Relaxed structures from a DFT study of these cases:
- an O vacancy with added N near the interface of orthorhombic Hf0.5Zr0.5O2(100) on amorphous Al2O3
- an O vacancy near the interface of orthorhombic Hf0.5Zr0.5O2(100) on amorphous Al2O3

They can include metastable forms and reference structures, such as a clean host or a free molecule. Learned potentials proposed many of the starting structures, and made any amorphous part.

A periodic cell (Al54Hf25NO180Zr25, charge +4, net moment 1 μB), relaxed in r2SCAN:
285
Lattice="11.3069 0 0 0.0483 11.343 0 0 0 24.4208" pbc="T T T"
O 6.203 1.597 0.088
O 7.114 3.977 0.086
O 3.636 8.191 0.092
O 7.548 8.7 0.078
O 4.511 10.761 0.072
O 1.417 3.413 0.189
O 4.698 4.493 0.208
O 8.64 6.131 0.166
O 8.937 2.178 0.448
O 10.086 10.106 0.351
O 11.141 6.483 0.511
O 1.821 10.998 0.514
Zr 6.419 11.105 0.936
Zr 4.146 6.393 1.038
Zr 1.912 1.645 1.15
Zr 8.865 4.271 1.156
Zr 11.093 8.361 1.227
Hf 5.536 3.047 1.444
Hf 1.077 5.078 1.409
Hf 3.247 9.736 1.44
Hf 9.864 0.627 1.527
Hf 7.542 7.231 1.489
O 3.792 1.817 1.807
O 8.172 10.94 1.951
O 10.651 4.047 2.068
O 1.541 8.613 2.067
O 5.915 6.191 2.227
O 9.432 7.93 2.402
O 0.396 1.14 2.49
O 2.787 5.648 2.523
O 5.073 10.222 2.461
O 7.3 3.419 2.565
O 6.068 1.211 2.679
O 3.851 8.004 2.726
O 1.623 3.394 2.778
O 8.352 5.686 2.793
O 10.577 10.262 2.825
O 0.362 6.407 3.105
O 7.077 8.552 3.092
O 2.628 10.955 3.104
O 9.374 1.768 3.189
O 4.864 3.944 3.212
Zr 4.337 0.651 3.688
Zr 8.791 9.665 3.677
Zr 11.127 2.899 3.762
Zr 6.572 5.136 3.846
Zr 2.097 7.435 3.771
Hf 7.539 1.853 4.043
Hf 3.052 4.095 4.086
Hf 9.866 6.374 4.057
Hf 5.308 8.659 4.064
Hf 0.792 10.897 4.064
O 3.153 2.03 4.618
O 9.965 4.342 4.65
O 7.689 11.118 4.61
O 5.431 6.621 4.718
O 0.93 8.864 4.654
O 0.124 1.273 5.117
O 2.39 5.83 5.136
O 9.185 8.092 5.072
O 4.659 10.39 5.109
O 6.906 3.533 5.178
O 5.766 1.313 5.337
O 1.271 3.564 5.383
O 8.062 5.829 5.407
O 3.525 8.129 5.392
O 10.325 10.368 5.401
O 8.823 2.03 5.803
O 4.306 4.303 5.848
O 11.104 6.571 5.818
O 6.593 8.854 5.803
O 2.06 11.081 5.829
Zr 6.47 10.905 6.332
Zr 1.927 1.792 6.356
Zr 8.72 4.073 6.386
Zr 4.194 6.368 6.391
Zr 10.964 8.631 6.365
Hf 9.962 0.613 6.672
Hf 5.458 2.878 6.69
Hf 0.949 5.152 6.687
Hf 7.714 7.421 6.693
Hf 3.215 9.701 6.714
O 3.751 1.718 7.281
O 10.561 4.012 7.283
O 6.024 6.276 7.31
O 1.491 8.589 7.331
O 8.283 10.838 7.285
O 0.429 1.103 7.727
O 7.209 3.41 7.744
O 2.697 5.667 7.747
O 9.476 7.932 7.727
O 4.999 10.203 7.788
O 6.093 1.143 7.983
O 1.605 3.387 8
O 3.864 7.947 8.04
O 10.61 10.198 8.029
O 8.375 5.667 8.058
O 9.371 1.778 8.429
O 4.865 4.004 8.502
O 0.354 6.282 8.492
O 7.117 8.539 8.462
O 2.636 10.793 8.52
Zr 4.33 0.605 9.005
Zr 11.112 2.835 8.96
Zr 6.552 5.16 9.027
Zr 2.067 7.412 9.001
Zr 8.789 9.738 9.016
Hf 7.542 1.84 9.273
Hf 3.046 4.037 9.312
Hf 9.845 6.367 9.303
Hf 0.776 10.79 9.298
Hf 5.314 8.664 9.352
O 3.153 2.002 9.899
O 10.043 4.332 9.921
O 7.66 11.199 9.921
O 5.472 6.634 9.985
O 0.857 8.785 9.994
O 0.131 1.179 10.311
O 6.982 3.539 10.33
O 2.429 5.752 10.296
O 9.237 8.089 10.314
O 4.675 10.381 10.505
O 5.678 1.404 10.702
O 1.279 3.486 10.658
O 8.089 5.815 10.729
O 3.491 8.09 10.723
O 10.27 10.397 10.692
O 8.858 1.977 11.044
O 6.721 9.026 10.992
O 2.035 10.926 11.208
O 4.372 4.327 11.257
O 11.013 6.605 11.278
Zr 1.871 1.582 11.483
Zr 8.708 3.933 11.49
Zr 4.062 6.324 11.658
Hf 7.72 7.543 11.713
Zr 10.941 8.674 11.673
Zr 6.486 11.019 11.689
Hf 0.849 5.069 11.833
Hf 10.008 0.657 12.078
Hf 3.359 9.637 12.094
Hf 5.387 2.829 12.217
O 10.481 4.081 12.548
O 5.941 6.974 12.562
O 3.432 1.99 12.699
O 8.388 10.936 12.701
O 2.282 6.056 12.763
O 0.398 1.579 12.943
O 1.347 8.591 12.892
O 7.169 3.687 12.997
O 9.05 8.368 12.999
O 6.183 1.113 13.213
O 5.18 9.987 13.161
O 10.842 10.324 13.326
O 9.402 5.798 13.604
N 8.296 6.102 13.639
O 3.714 7.796 13.6
O 9.389 2.106 13.784
O 1.359 3.915 13.769
Al 10.99 2.968 13.887
O 2.825 10.491 13.881
Al 9.182 9.854 14.02
Al 2.865 2.907 14.101
O 4.418 3.757 14.12
Al 5.364 7.526 14.108
Al 1.992 7.192 14.162
Al 1.164 9.942 14.245
Al 7.939 2.888 14.373
Al 6.575 0.353 14.783
O 0.273 6.396 14.843
O 5.779 5.979 14.947
Al 4.316 10.066 14.872
O 7.948 10.492 15.201
Al 4.349 5 15.311
O 2.725 5.752 15.367
O 1.533 8.475 15.408
O 5.652 8.6 15.419
O 7.162 1.825 15.475
Al 1.028 4.848 15.456
O 2.261 2.391 15.593
O 10.862 3.761 15.559
O 8.165 4.198 15.596
Al 7.416 5.789 15.648
O 10.196 9.127 15.563
O 0.851 11.113 15.623
O 5.145 0.037 15.727
Al 10.508 7.396 15.868
O 8.835 6.78 15.968
O 3.421 9.895 16.41
Al 1.654 1.087 16.5
Al 11.197 10.136 16.701
Al 9.536 3.891 16.753
Al 8.337 10.272 16.939
Al 2.354 8.696 16.985
O 4.357 4.794 17.057
Al 6.183 8.219 17.067
Al 7.405 1.967 17.186
O 1.172 5.109 17.288
O 6.727 6.319 17.317
O 9.138 2.3 17.4
Al 4.419 11.058 17.416
O 7.872 8.655 17.502
O 9.888 10.91 17.502
Al 2.871 5.635 17.606
O 7.351 0.254 17.677
O 2.829 0.657 17.75
O 0.476 1.405 17.791
O 6.502 3.231 17.819
Al 8.645 6.966 17.849
O 10.535 7.338 17.77
O 3.15 7.36 17.766
O 0.932 9.335 17.89
O 5.346 9.455 17.924
Al 5.836 4.767 18.006
O 9.441 5.156 18.019
Al 10.133 1.153 18.384
Al 0.102 5.804 18.534
O 5.124 0.386 18.923
Al 1.703 1.101 19.147
Al 0.23 8.435 19.307
Al 6.93 0.132 19.395
O 3.163 5.382 19.391
O 1.179 6.968 19.395
Al 5.055 9.223 19.623
O 1.751 2.856 19.749
O 5.914 4.934 19.725
O 8.122 6.757 19.662
O 10.273 2.191 19.849
Al 3.094 7.239 19.808
O 5.125 7.475 19.781
O 3.28 9.171 19.85
O 8.902 0.224 19.893
O 10.947 4.812 19.945
O 0.573 11.194 19.967
Al 9.152 5.102 20.131
O 9.93 8.845 20.06
O 6.887 1.631 20.333
O 4.515 2.85 20.337
O 8.153 3.715 20.298
Al 3.109 3.887 20.298
O 6.465 10.066 20.318
O 2.833 0.533 20.432
Al 4.501 1.092 20.407
Al 6.397 6.458 20.366
Al 0.187 3.237 20.474
Al 8.663 1.999 20.646
Al 6.326 3.367 20.551
Al 10.303 10.586 20.636
Al 2.126 10.262 20.746
O 0.913 8.94 20.968
Al 9.011 7.73 21.211
O 9.301 6.012 21.657
O 3.079 7.184 21.781
O 5.038 0.319 21.934
O 2.568 4.31 21.965
O 7.777 8.725 21.993
O 6.483 6.262 22.083
Al 6.356 10.332 22.081
O 0.287 2.776 22.165
O 6.303 3.511 22.324
O 8.793 2.076 22.397
O 0.496 6.373 22.434
Al 0.333 8.129 22.42
O 2.828 10.129 22.407
O 10.32 10.582 22.376
O 5.333 8.906 22.497
Al 2.156 5.919 22.645
Al 3.633 8.58 22.793
O 9.915 8.034 22.875
Al 1.855 3.004 22.958
Al 3.695 0.169 23.101
Al 6.622 7.8 23.101
Al 10.101 6.014 23.35
O 2.778 1.614 23.398
Al 10.232 2.488 23.418
Al 6.081 4.984 23.421
Al 8.865 9.623 23.398
O 7.465 10.9 23.359
Al 7.381 2.478 23.466
O 10.067 4.235 23.797
O 0.847 8.967 23.833
Al 0.272 10.706 23.811
O 11.152 1.115 24.242
O 5.931 6.703 24.321
O 2.419 5.852 24.374

A periodic cell (Al54Hf25NO180Zr25, charge +3, net moment 2 μB), relaxed in r2SCAN:
285
Lattice="11.3069 0 0 0.0483 11.343 0 0 0 24.4208" pbc="T T T"
O 6.204 1.581 0.094
O 7.102 3.963 0.079
O 8.612 6.135 0.144
O 3.621 8.187 0.104
O 7.494 8.719 0.107
O 4.491 10.764 0.088
O 1.393 3.407 0.176
O 4.685 4.479 0.211
O 8.936 2.174 0.447
O 10.072 10.095 0.364
O 11.119 6.457 0.509
O 1.805 10.988 0.525
Zr 6.423 11.081 0.919
Zr 4.137 6.386 1.034
Zr 1.907 1.643 1.138
Zr 8.862 4.276 1.132
Zr 11.09 8.334 1.209
Hf 5.539 3.038 1.443
Hf 1.069 5.073 1.405
Hf 3.242 9.734 1.449
Hf 9.864 0.627 1.525
Hf 7.532 7.23 1.482
O 3.784 1.814 1.812
O 8.167 10.949 1.962
O 10.645 4.032 2.057
O 1.537 8.601 2.054
O 5.915 6.184 2.218
O 9.431 7.935 2.406
O 0.4 1.145 2.492
O 2.787 5.647 2.521
O 5.075 10.222 2.477
O 7.303 3.421 2.564
O 6.066 1.215 2.689
O 3.855 8.006 2.725
O 1.624 3.397 2.778
O 8.36 5.685 2.778
O 10.576 10.278 2.833
O 0.361 6.408 3.095
O 7.082 8.547 3.106
O 2.634 10.946 3.122
O 9.38 1.767 3.197
O 4.868 3.942 3.209
Zr 4.341 0.658 3.693
Zr 8.793 9.679 3.673
Zr 11.13 2.906 3.757
Zr 6.576 5.143 3.835
Zr 2.101 7.44 3.761
Hf 7.543 1.862 4.042
Hf 9.864 6.397 4.043
Hf 3.059 4.1 4.085
Hf 5.309 8.677 4.067
Hf 0.793 10.912 4.07
O 3.158 2.033 4.63
O 9.983 4.361 4.647
O 0.926 8.874 4.636
O 7.696 11.129 4.62
O 5.423 6.633 4.688
O 0.139 1.293 5.128
O 2.398 5.84 5.119
O 9.197 8.117 5.083
O 4.672 10.412 5.141
O 6.923 3.552 5.181
O 5.78 1.329 5.346
O 1.283 3.573 5.39
O 8.07 5.859 5.371
O 3.528 8.154 5.376
O 10.341 10.395 5.402
O 8.833 2.049 5.809
O 4.321 4.309 5.836
O 11.109 6.59 5.806
O 6.593 8.869 5.817
O 2.064 11.089 5.854
Zr 6.497 10.928 6.349
Zr 1.938 1.806 6.371
Zr 8.734 4.111 6.368
Zr 4.213 6.389 6.371
Zr 10.996 8.652 6.351
Hf 9.974 0.642 6.677
Hf 5.484 2.9 6.698
Hf 0.955 5.169 6.678
Hf 7.746 7.446 6.681
Hf 3.256 9.719 6.729
O 6.065 6.287 7.247
O 3.778 1.722 7.302
O 10.566 4.029 7.289
O 1.523 8.608 7.299
O 8.316 10.828 7.28
O 0.441 1.126 7.74
O 2.712 5.682 7.7
O 7.241 3.446 7.75
O 9.505 7.975 7.756
O 5.048 10.225 7.853
O 6.153 1.18 7.994
O 1.602 3.405 8.021
O 8.438 5.695 7.993
O 3.907 7.972 7.994
O 10.649 10.209 7.999
O 9.389 1.815 8.45
O 4.89 4.015 8.481
O 0.359 6.306 8.463
O 7.149 8.527 8.482
O 2.685 10.806 8.556
Zr 4.389 0.631 9.008
Zr 11.078 2.924 8.997
Zr 6.598 5.204 8.979
Zr 2.103 7.406 8.957
Zr 8.85 9.729 9.001
Hf 7.579 1.954 9.333
Hf 3.076 4.044 9.304
Hf 9.862 6.423 9.316
Hf 0.785 10.859 9.254
Hf 5.357 8.633 9.388
O 3.182 2.004 9.909
O 5.379 6.599 9.863
O 7.753 11.24 9.895
O 10.049 4.42 10.01
O 0.919 8.823 9.956
O 2.443 5.754 10.217
O 0.131 1.24 10.293
O 7.024 3.661 10.337
O 9.259 8.153 10.419
O 8.042 5.953 10.56
O 3.482 8.09 10.622
O 10.322 10.453 10.617
O 5.763 1.421 10.652
O 1.275 3.53 10.685
O 4.698 10.388 10.67
O 8.86 2.095 11.131
O 6.735 8.946 11.058
O 4.335 4.243 11.243
O 11.047 6.663 11.243
O 1.937 10.945 11.225
Zr 1.863 1.651 11.458
Zr 4.07 6.277 11.576
Zr 10.999 8.758 11.606
Zr 6.654 10.992 11.575
Zr 8.599 4.21 11.655
Hf 0.758 5.079 11.884
Hf 7.83 7.428 11.907
Hf 10.05 0.76 12.031
Hf 3.174 9.582 11.952
Hf 5.31 2.737 12.242
O 5.914 6.748 12.428
O 8.509 10.846 12.628
O 3.387 1.929 12.729
O 10.413 4.15 12.678
O 2.302 6.032 12.673
O 1.428 8.62 12.827
O 0.426 1.671 12.906
O 7.104 3.379 12.986
O 8.279 5.808 13.15
O 6.021 0.877 13.16
O 9.43 8.213 13.213
O 10.973 10.38 13.274
O 3.831 7.781 13.353
O 6.046 9.799 13.527
N 6.8 8.797 13.698
O 1.361 3.931 13.816
O 9.479 1.943 13.858
Al 10.987 2.992 13.949
O 3.091 10.334 13.867
Al 5.402 7.35 14.05
Al 9.321 9.932 14.014
Al 2.828 2.875 14.124
O 4.405 3.679 14.134
Al 2.116 7.153 14.07
Al 1.272 9.905 14.245
Al 7.96 2.648 14.336
O 0.301 6.432 14.514
Al 6.472 0.18 14.758
Al 7.716 5.582 14.807
Al 10.114 7.372 14.764
O 5.92 5.85 14.866
Al 4.144 9.804 15.229
O 8.031 10.514 15.18
Al 4.421 4.96 15.294
O 2.797 5.775 15.255
O 1.812 8.439 15.311
O 7.048 1.68 15.42
O 8.201 4.025 15.42
Al 0.998 4.972 15.406
O 10.286 9.039 15.423
O 2.217 2.207 15.528
O 5.194 8.32 15.54
O 10.865 3.845 15.596
O 0.898 10.982 15.65
O 8.823 6.642 15.71
O 5.161 11.152 15.796
Al 1.656 0.987 16.544
Al 9.447 3.87 16.715
O 3.241 9.946 16.703
Al 11.146 9.987 16.662
Al 8.281 10.233 16.93
O 4.387 4.771 17.031
Al 7.37 1.903 17.124
Al 6.104 8.076 17.102
Al 2.274 8.577 17.052
O 1.217 5.235 17.225
O 9.116 2.223 17.309
O 7.846 8.579 17.307
O 6.638 6.385 17.438
O 9.864 10.829 17.448
Al 4.392 11.051 17.541
Al 2.941 5.604 17.638
O 7.315 0.209 17.687
O 6.492 3.183 17.748
Al 8.567 6.849 17.7
O 2.862 0.767 17.823
O 0.454 1.325 17.794
O 3.198 7.323 17.797
Al 5.943 4.78 17.924
O 0.801 9.156 17.864
O 9.071 5.052 17.963
O 5.37 9.41 17.952
O 10.35 7.17 18.228
Al 10.093 1.094 18.344
Al 0.215 5.858 18.577
O 5.12 0.343 19.001
Al 1.678 1.106 19.181
Al 0.064 8.322 19.326
Al 6.939 0.108 19.422
O 3.148 5.343 19.408
O 1.253 6.992 19.456
Al 5.048 9.197 19.648
O 5.886 4.88 19.675
O 8.014 6.783 19.69
O 10.244 2.169 19.8
O 1.717 2.856 19.757
O 10.889 4.768 19.798
Al 3.095 7.236 19.836
O 8.892 0.214 19.869
O 5.045 7.456 19.87
O 3.264 9.184 19.864
Al 9.081 5.135 19.979
O 0.559 11.189 19.982
O 9.841 8.902 20.134
O 6.882 1.618 20.342
O 8.137 3.717 20.315
Al 3.097 3.859 20.31
Al 6.342 6.409 20.336
O 6.472 10.035 20.341
O 4.493 2.818 20.372
Al 0.132 3.237 20.434
O 2.798 0.528 20.481
Al 4.47 1.071 20.453
Al 6.31 3.352 20.538
Al 8.65 2.01 20.627
Al 2.078 10.237 20.746
Al 10.29 10.584 20.656
O 0.841 8.931 20.966
Al 8.919 7.704 21.148
O 9.323 6.002 21.574
O 3.051 7.176 21.808
O 5.023 0.293 21.963
O 2.549 4.297 21.975
O 7.747 8.707 22.036
O 0.249 2.781 22.137
O 6.436 6.234 22.073
Al 6.345 10.306 22.096
O 6.279 3.488 22.322
O 8.777 2.053 22.387
O 0.473 6.357 22.434
Al 0.282 8.115 22.413
O 2.785 10.112 22.42
O 10.297 10.584 22.399
O 5.301 8.899 22.518
Al 2.131 5.907 22.648
Al 3.601 8.57 22.801
Al 1.816 2.988 22.94
O 9.876 8.001 22.902
Al 3.66 0.147 23.106
Al 6.584 7.776 23.094
Al 10.063 6.01 23.293
O 2.748 1.602 23.399
Al 7.362 2.464 23.447
Al 10.209 2.479 23.403
Al 6.061 4.965 23.407
Al 8.85 9.595 23.399
O 7.455 10.893 23.366
O 10.033 4.232 23.773
O 0.821 8.95 23.828
Al 0.253 10.693 23.811
O 11.147 1.112 24.236
O 5.917 6.686 24.321
O 2.406 5.847 24.377

A periodic cell (Al54Hf25NO180Zr25, charge +2, net moment 1 μB), relaxed in r2SCAN:
285
Lattice="11.3069 0 0 0.0483 11.343 0 0 0 24.4208" pbc="T T T"
O 6.202 1.586 0.096
O 7.102 3.965 0.079
O 8.615 6.132 0.15
O 3.621 8.189 0.104
O 7.503 8.71 0.105
O 4.487 10.77 0.088
O 1.395 3.409 0.175
O 4.685 4.48 0.212
O 8.933 2.175 0.449
O 10.071 10.095 0.369
O 11.121 6.455 0.512
O 1.8 10.99 0.528
Zr 6.417 11.088 0.926
Zr 4.136 6.388 1.036
Zr 1.904 1.645 1.141
Zr 8.861 4.274 1.138
Zr 11.088 8.332 1.211
Hf 5.536 3.042 1.448
Hf 1.07 5.073 1.409
Hf 3.239 9.737 1.45
Hf 9.861 0.628 1.531
Hf 7.532 7.229 1.486
O 3.78 1.819 1.81
O 8.162 10.95 1.961
O 10.644 4.032 2.058
O 1.533 8.603 2.056
O 5.914 6.181 2.218
O 9.429 7.936 2.409
O 0.397 1.147 2.495
O 2.785 5.649 2.523
O 5.071 10.224 2.475
O 7.3 3.423 2.568
O 6.061 1.219 2.694
O 3.851 8.008 2.724
O 1.621 3.401 2.782
O 8.358 5.686 2.783
O 10.566 10.285 2.841
O 0.359 6.408 3.097
O 7.077 8.549 3.102
O 2.629 10.948 3.121
O 9.375 1.771 3.199
O 4.864 3.943 3.212
Zr 4.335 0.661 3.702
Zr 8.786 9.68 3.682
Zr 11.128 2.908 3.766
Zr 6.572 5.146 3.845
Zr 2.097 7.444 3.768
Hf 7.539 1.865 4.054
Hf 3.056 4.103 4.096
Hf 9.862 6.396 4.053
Hf 5.305 8.679 4.071
Hf 0.788 10.915 4.08
O 3.151 2.035 4.629
O 0.919 8.876 4.637
O 7.692 11.132 4.619
O 9.979 4.361 4.651
O 5.416 6.634 4.687
O 0.131 1.296 5.13
O 2.392 5.843 5.123
O 9.191 8.119 5.085
O 4.666 10.415 5.137
O 6.916 3.555 5.188
O 5.778 1.331 5.354
O 1.282 3.574 5.398
O 8.069 5.858 5.374
O 3.524 8.156 5.374
O 10.339 10.396 5.412
O 8.825 2.05 5.815
O 4.317 4.31 5.84
O 11.103 6.591 5.809
O 6.591 8.872 5.807
O 2.058 11.094 5.851
Zr 1.931 1.809 6.387
Zr 8.726 4.113 6.385
Zr 4.206 6.392 6.382
Zr 10.986 8.655 6.368
Zr 6.49 10.93 6.36
Hf 9.966 0.644 6.694
Hf 5.478 2.902 6.716
Hf 0.945 5.17 6.695
Hf 7.741 7.449 6.689
Hf 3.245 9.721 6.734
O 6.06 6.284 7.244
O 3.772 1.725 7.298
O 10.559 4.023 7.293
O 1.511 8.613 7.299
O 8.306 10.835 7.282
O 0.435 1.128 7.743
O 2.705 5.683 7.706
O 7.237 3.446 7.765
O 9.499 7.977 7.761
O 5.038 10.228 7.841
O 6.145 1.181 8.007
O 1.589 3.41 8.035
O 8.431 5.701 7.998
O 3.888 7.974 7.986
O 10.631 10.219 8.014
O 9.38 1.814 8.461
O 4.88 4.013 8.485
O 0.345 6.311 8.464
O 7.14 8.533 8.457
O 2.675 10.809 8.547
Zr 4.385 0.629 9.023
Zr 11.068 2.923 9.018
Zr 6.595 5.208 8.996
Zr 2.094 7.407 8.971
Zr 8.827 9.739 9.027
Hf 3.07 4.047 9.324
Hf 9.848 6.438 9.335
Hf 0.781 10.854 9.268
Hf 7.573 1.943 9.367
Hf 5.35 8.636 9.384
O 5.354 6.596 9.841
O 3.164 2 9.902
O 0.898 8.82 9.946
O 7.747 11.237 9.915
O 10.036 4.43 10.008
O 2.413 5.756 10.227
O 0.132 1.238 10.298
O 7.006 3.663 10.361
O 9.249 8.165 10.435
O 8.023 5.974 10.566
O 3.48 8.092 10.627
O 4.682 10.401 10.636
O 10.324 10.456 10.635
O 5.746 1.424 10.668
O 1.266 3.526 10.702
O 6.71 8.939 10.996
O 8.867 2.11 11.137
O 4.313 4.242 11.227
O 11.046 6.665 11.246
O 1.953 10.937 11.224
Zr 1.865 1.639 11.473
Zr 4.076 6.284 11.588
Zr 11.001 8.762 11.624
Zr 6.612 10.978 11.637
Zr 8.595 4.246 11.665
Hf 0.765 5.088 11.895
Hf 7.791 7.48 11.936
Hf 10.038 0.761 12.042
Hf 3.216 9.589 11.978
Hf 5.324 2.763 12.238
O 5.903 6.683 12.411
O 8.503 10.848 12.638
O 3.398 1.947 12.726
O 10.417 4.151 12.679
O 2.312 6.023 12.691
O 1.447 8.623 12.811
O 0.425 1.663 12.914
O 7.115 3.408 12.995
O 6.033 0.928 13.182
O 8.297 5.829 13.156
O 9.426 8.219 13.219
O 10.971 10.367 13.284
O 3.841 7.778 13.363
N 5.91 9.767 13.484
O 6.733 8.681 13.6
O 1.368 3.92 13.835
O 9.482 1.948 13.861
Al 10.99 2.992 13.949
O 3.075 10.36 13.864
Al 5.463 7.416 14.044
Al 9.306 9.922 14.021
Al 2.847 2.879 14.136
O 4.407 3.715 14.125
Al 2.123 7.165 14.069
Al 1.294 9.913 14.247
Al 7.966 2.66 14.337
O 0.289 6.416 14.49
Al 6.502 0.178 14.75
Al 7.722 5.591 14.807
Al 10.112 7.37 14.761
O 5.943 5.873 14.856
Al 4.319 9.829 15.108
O 8.035 10.507 15.184
Al 4.437 5.006 15.276
O 2.791 5.79 15.279
O 1.742 8.429 15.302
O 7.082 1.68 15.423
O 8.207 4.034 15.426
Al 0.993 4.979 15.403
O 10.256 9.029 15.443
O 2.265 2.176 15.537
O 10.868 3.841 15.599
O 5.185 8.275 15.587
O 8.834 6.636 15.724
O 0.884 10.979 15.65
O 5.218 11.201 15.83
Al 1.672 0.959 16.539
O 3.301 9.943 16.57
Al 9.452 3.873 16.717
Al 11.154 9.963 16.66
Al 8.295 10.225 16.928
O 4.402 4.791 17.015
Al 2.319 8.611 16.996
Al 7.377 1.897 17.125
Al 6.107 8.068 17.102
O 1.211 5.237 17.224
O 9.124 2.227 17.314
O 7.851 8.577 17.325
O 6.656 6.378 17.454
O 9.881 10.818 17.462
Al 4.404 11.02 17.508
Al 2.943 5.622 17.602
O 7.342 0.207 17.698
Al 8.576 6.851 17.693
O 2.851 0.697 17.835
O 0.469 1.336 17.788
O 6.499 3.176 17.76
O 3.181 7.341 17.802
Al 5.949 4.778 17.919
O 0.843 9.162 17.86
O 9.088 5.054 17.972
O 5.37 9.402 17.961
O 10.361 7.179 18.225
Al 10.109 1.095 18.329
Al 0.217 5.859 18.579
O 5.122 0.336 18.987
Al 1.681 1.094 19.178
Al 0.085 8.328 19.316
Al 6.938 0.102 19.419
O 3.15 5.341 19.382
O 1.25 6.985 19.475
O 5.889 4.877 19.675
O 8.022 6.78 19.699
Al 5.049 9.195 19.65
O 10.248 2.157 19.799
O 1.721 2.849 19.755
O 10.895 4.763 19.802
Al 3.092 7.236 19.816
O 8.887 0.206 19.892
O 5.047 7.453 19.872
O 3.269 9.184 19.873
Al 9.086 5.13 19.979
O 0.561 11.186 19.984
O 9.856 8.896 20.137
O 6.878 1.613 20.344
O 8.143 3.709 20.317
Al 3.099 3.862 20.294
Al 6.345 6.406 20.332
O 6.471 10.034 20.347
Al 4.474 1.066 20.439
O 4.493 2.816 20.365
Al 0.135 3.228 20.429
O 2.8 0.53 20.49
Al 6.313 3.348 20.533
Al 8.651 1.998 20.626
Al 2.083 10.237 20.748
Al 10.291 10.581 20.657
O 0.85 8.934 20.972
Al 8.926 7.699 21.145
O 9.329 5.997 21.579
O 3.057 7.174 21.809
O 5.024 0.296 21.961
O 2.55 4.297 21.966
O 7.755 8.703 22.035
O 0.249 2.78 22.136
O 6.437 6.232 22.073
Al 6.345 10.31 22.098
O 6.279 3.488 22.32
O 8.776 2.051 22.389
O 0.477 6.357 22.44
Al 0.286 8.115 22.413
O 2.789 10.111 22.425
O 10.3 10.58 22.403
O 5.307 8.9 22.525
Al 2.136 5.906 22.646
Al 3.605 8.568 22.799
Al 1.819 2.989 22.936
O 9.88 7.998 22.908
Al 3.661 0.151 23.1
Al 6.59 7.774 23.092
Al 10.066 6.009 23.295
O 2.746 1.602 23.401
Al 7.361 2.466 23.448
Al 10.208 2.48 23.404
Al 6.06 4.965 23.406
Al 8.851 9.591 23.401
O 7.453 10.89 23.372
O 10.034 4.23 23.776
O 0.821 8.95 23.831
Al 0.25 10.692 23.815
O 11.143 1.113 24.239
O 5.916 6.686 24.321
O 2.408 5.845 24.377
